Task: estimate the LDA result for NiTi3Si4 [Pmm2] (under 4 GPa pressure).
Answer: DOS within ~0.2 eV of EF 0.567 states/eV per atom

Task: estimate the PBEsol result for NbTiSiGe [Pmm2] (biaxially strained by +2% in the (001) plane).
Answer: DOS within ~0.2 eV of EF 0.579 states/eV per atom, strain energy per atom 12.35 meV atom⁻¹ and half-trace of the in-plane stress tensor (compression negative) 6.131 GPa

Task: estimate the PBEsol result for NiMnInAl [P4/mmm] (biaxially strained by +3% in the (001) plane).
Answer: DOS within ~0.2 eV of EF 0.581 states/eV per atom, spin polarisation of the electronic states near the Fermi level -1.49 %, maximum local spin moment 2.590 μB, strain energy per atom 10.15 meV atom⁻¹ and half-trace of the in-plane stress tensor (compression negative) 3.859 GPa

Task: estimate the r2SCAN result for TaGaSe4 [P2/m].
Answer: DOS within ~0.2 eV of EF 0.227 states/eV per atom

Task: estimate the revPBE result for Al2Zr4CN [P-3m1] (biaxially strained by +2.4% in the (0001) plane).
Answer: DOS within ~0.2 eV of EF 0.317 states/eV per atom

Task: estimate the PBEsol result for ordered Sn0.5Ge0.25Si0.25 [Pmm2] (biaxially strained by +1.5% in the (001) plane).
Answer: DOS within ~0.2 eV of EF 0.068 states/eV per atom, strain energy per atom 3.202 meV atom⁻¹ and half-trace of the in-plane stress tensor (compression negative) 1.296 GPa

Task: estimate the r2SCAN result for VTiC2 [R-3m] (biaxially strained by +2% in the (11-20) plane).
Answer: DOS within ~0.2 eV of EF 0.433 states/eV per atom, avg. Fermi velocity vF 4.047 10⁵ m/s, strain energy per atom 14.59 meV atom⁻¹ and half-trace of the in-plane stress tensor (compression negative) 12.02 GPa

Task: estimate the PBE result for GaInSe3 [R3c] (cell parameters taken from InGaS3) (remark: doubtful).
Answer: DOS within ~0.2 eV of EF 0.011 states/eV per atom